Calculated properties

[r2SCAN + SOC] FePdAu2 (P4/mmm): Fe orbital moment for magnetization along the c axis = 0.038 μ_B, Pd orbital moment for magnetization along the c axis = 0.012 μ_B, orbital magnetic moment of iron with spins along [110] = 0.001 μ_B, orbital magnetic moment of palladium with spins along [110] = 0.001 μ_B
[r2SCAN + SOC] TaFe4B2 (Cmmm): mL(B) with spins along the a direction = -0.003 μ_B, Ta orbital moment for magnetization along the c axis = 0.002 μ_B, B orbital moment for magnetization along the c axis = -0.003 μ_B
[r2SCAN with HSE06 band edges] KPO3 (P21/c), N on O's site, site 4e at 0.16 0.04 0.14, in the growth that favours it most: formation energy with the Fermi level at midgap = 1.28 eV
[HSE06 + SOC] 4H-zinc selenide, p-type transport: (PF/τ)_max (900 K) = 27 ×10¹⁰ W/(m K² s)
[DD-RSH-CAM] Ca3In2As4 (Pnnm), As vacancy (VAs), on the 4g position, fractional coordinates 0.26, 0.57, 0: (+/0) charge transition level above the VBM = 0.53 eV, (+/0) charge transition level below the CBM = 0.42 eV, (0/−) charge transition level above the VBM = 0.65 eV, (0/−) charge transition level below the CBM = 0.30 eV
[r2SCAN + SOC] Fe6NiGa2 (Immm): MCA constant = 0.036 MJ/m³, magnetic anisotropy energy (MAE) = 0.0035 meV per magnetic atom
[r²SCAN] BaLa2Ir (R-3m): EFG tensor eigenvalue Vzz for Ba = -3.31 ×10²¹ V/m², Ba quadrupolar coupling magnitude = 18.9 MHz, frequency of the uppermost Ba NQR line = 9.45 MHz
[r²SCAN] AgNiTiS3 (P21/m): Weiss constant θ = 134 K